Simulation summary

intermetallic Mn₄Pd₃Ni (P4/mmm, No. 123)
functional: hybrid DFT (HSE06)
mean atomic volume: 14.9 Å^3/atom

Ni4Ga4SiGe (C2/m)
functional: hybrid DFT (HSE06)
mean atomic volume: 13.4 Å^3/atom